Computed values

| compound | symmetry | case | functional | remark | result |
|---|---|---|---|---|---|
| rhombohedral GaZnIrSr | R3m | V_{Sr}[0] defect, supercell of 32 atoms | GGA-PBEsol | - | electronic density of states near the Fermi level (within about 0.4 eV) 0.482 states/eV per atom |
| Nb3Rh | Pm-3n | Cu substituting for Rh, 1 in 8 | HSE06 | - | electronic density of states near the Fermi level (within about 0.4 eV) 0.610 states/eV per atom |
| tetragonal NiPdGe | P4/nmm | Ge_{Pd}[0] defect, supercell of 24 atoms | HSE06 | - | electronic density of states near the Fermi level (within about 0.4 eV) 0.263 states/eV per atom |
| Fe2Pd5Au | Pbam | neutral Pd vacancy (site 1 of 3), 32-atom cell | r2SCAN+rVV10 | - | electronic density of states near the Fermi level (within about 0.4 eV) 0.691 states/eV per atom; spin polarization around the Fermi energy -55.49 %; total magnetization of the cell 33.92 Bohr magnetons; largest local magnetic moment (spin contribution) 3.598 Bohr magnetons |
| monoclinic NiTe5 | P2/m | - | HSE06 | - | electronic density of states near the Fermi level (within about 0.4 eV) 0.343 states/eV per atom |
| La2PtAl6Si4 | R-3m | - | HSE06 | - | electronic density of states near the Fermi level (within about 0.4 eV) 0.231 states/eV per atom |
| monoclinic Y6AsS5 | C2/m | - | vdW-DF2 | - | electronic density of states near the Fermi level (within about 0.4 eV) 0.425 states/eV per atom |
| bcc Ta | - | Cu_{Ta} defect, 1/32 substitution | r²SCAN | doubtful | electronic density of states near the Fermi level (within about 0.4 eV) 1.179 states/eV per atom |
| Sc8AsP3Sb4 | I4/mmm | - | GGA-PBEsol | - | electronic density of states near the Fermi level (within about 0.4 eV) 0.170 states/eV per atom; modulus of rigidity (Hill average) 47.08 GPa; Young's modulus (Voigt–Reuss–Hill average) 118.9 GPa; highest phonon frequency at q = 0 for the cell used in the calculation 299.2 cm⁻¹; mixing energy relative to Sc2AsSb and Sc2PSb in the P4/mmm structure -0.608 meV atom⁻¹; VRH Poisson's ratio 0.263 |
| tetragonal Mg4SrBa3 | P4/mmm | - | r²SCAN | - | electronic density of states near the Fermi level (within about 0.4 eV) 0.930 states/eV per atom |
| rhombohedral AlZnSrBa | R3m | La_{Sr} defect, 1/7 substitution | GGA-PBEsol | - | electronic density of states near the Fermi level (within about 0.4 eV) 1.028 states/eV per atom |
| tetragonal ZnRhRuTi | P4mm | - | r2SCAN+D3(BJ) | - | electronic density of states near the Fermi level (within about 0.4 eV) 0.474 states/eV per atom |
| CaRhAsF | P4/nmm | - | HSE06 | - | electronic density of states near the Fermi level (within about 0.4 eV) 0.382 states/eV per atom |
| trigonal Fe2NbBa3O9 | P-3m1 | La_{Ba} defect (site 2 of 2), 11.1% La substitution | r²SCAN | - | electronic density of states near the Fermi level (within about 0.4 eV) 0.138 states/eV per atom; spin polarization around the Fermi energy 56.97 %; total magnetization of the cell 28 Bohr magnetons; largest local magnetic moment (spin contribution) 3.887 Bohr magnetons |
| orthorhombic Ru6WTi2Ta3 | Imm2 | - | r2SCAN+rVV10+SOC | - | electronic density of states near the Fermi level (within about 0.4 eV) 0.582 states/eV per atom |
| Mn2FeGe3 | Cmmm | neutral Ge vacancy (site 1 of 2), 36-atom cell | LDA | - | electronic density of states near the Fermi level (within about 0.4 eV) 0.561 states/eV per atom; spin polarization around the Fermi energy -28.01 %; largest local magnetic moment (spin contribution) 2.688 Bohr magnetons |